Simulation summary

At the BEEF-vdW level, a (110)-oriented tetragonal Fe3Ti2Zr surface (No. 123) (6.3 Å film) (remark: doubtful) shows a magnetic moment per atom of 0.27 μB per atom.
At the HSE level, monoclinic V2In2O7 (No. 12) shows a magnetic moment per atom of 0.18 μB per atom.
At the r²SCAN level, a (100)-oriented orthorhombic VAgK2Se4 surface (No. 70) (4.4 Å film) shows a magnetic moment per atom of 0.25 μB per atom.
According to BLYP, MnPd5 (C2/m) (remark: not the ground state) has a magnetic moment per atom of 0.82 μB per atom.
According to GAM, a (110) surface slab of IrFe4 (about 9 Å thick ({310} on the underlying cubic axes)) has a magnetic moment per atom of 2.53 μB per atom.
At the HSE level, a (001)-oriented monoclinic Rh6IrFe2 surface (No. 12) (12.9 Å film) shows a magnetic moment per atom of 1.06 μB per atom.
At the GGA-PBEsol level, a (010)-oriented orthorhombic Pd3Co4 surface (No. 71) (8.8 Å film) shows a magnetic moment per atom of 1.18 μB per atom.
According to r²SCAN, rhombohedral Pt2CoRh (No. 166) has a magnetic moment per atom of 0.91 μB per atom.
According to r²SCAN, triclinic Ni6Pt3CuCo4 (No. 1) has a magnetic moment per atom of 0.95 μB per atom.
According to GGA-PBEsol, a (100) surface slab of Al2Ga2Mn3 (about 8 Å thick (on the ordered crystal's own axes), with In for the outermost Al) has a magnetic moment per atom of 1.07 μB per atom.
At the r²SCAN level, RhCo3 (Pm-3m) shows a magnetic moment per atom of 1.73 μB per atom.
According to BEEF-vdW, a (110)-oriented tetragonal GaFe8 surface (No. 139) (11.9 Å film) has a magnetic moment per atom of 2.19 μB per atom.